Calculated properties

Calculations on ordered SrPt2Ge0.5Si1.5 [P-4m2] with DFT-r2SCAN yield a Sr 4d partial density of states at the Fermi level per eV per Sr atom of 0.39, a Pt 5d partial density of states at the Fermi level per eV per Pt atom of 0.29, a Ge 4s partial density of states at the Fermi level per eV per Ge atom of 0.032, a Ge 4p partial density of states at the Fermi level per eV per Ge atom of 0.33 and a Si 3p partial density of states at the Fermi level per eV per Si atom of 0.42. Calculations on the Mg-Ag-Bi compound Mg3Ag2Bi [P4/mmm] with DFT-r2SCAN yield an Ag 4d partial density of states at the Fermi level per eV per Ag atom of 0.022, a Bi 6s partial density of states at the Fermi level per eV per Bi atom of 0.022 and a Bi 6p partial density of states at the Fermi level per eV per Bi atom of 0.40.